Computed values

At the r²SCAN level, LaY2N3 (C2/m) shows a lanthanum 5d occupation number per atom of 1.5, a centre of gravity of the occupied La 5d states with respect to the top of the valence band of -1.76 eV, a lanthanum 4f occupation number per atom of 0.2, a centre of gravity of the occupied La 4f states with respect to the top of the valence band of -1.15 eV, an yttrium 4d occupation number per atom of 1.5 and a centre of gravity of the occupied Y 4d states with respect to the top of the valence band of -1.68 eV.